At the AM05 level, NiPd in P-3m1 shows a mean density of states in a window of roughly ±0.4 eV centred on E<sub>F</sub> of 1.584 states/eV per atom, a DOS spin polarization near E<sub>F</sub> of -50.82 % and a maximum local spin moment of 0.762 μB.
According to DFT-PBE, ordered ZrSi<sub>0.5</sub>Ge<sub>0.5</sub> (100) in Pmn2<sub>1</sub> (3.8 Å film) has a WF of 3.86 eV.
According to DFT-PBEsol, ordered In<sub>0.2</sub>Ga<sub>0.4</sub>Al<sub>0.4</sub>As in I-4m2 has a lattice parameter along the a axis of 4.070 Å, a c of 28.78 Å, a mass per unit volume of 4.758 g cm⁻³, an avg. NN distance r<sub>NN</sub> of 2.478 Å and a minimum atomic pair distance r<sub>min</sub> of 2.459 Å.
According to DFT-PBEsol, an As substitutional on P in BP (boron monophosphide) in Imm2 (under -1.2% of biaxial strain in the (110) plane, 1 in 16) (remark: doubtful) has a substitutional energy of 1.00 eV.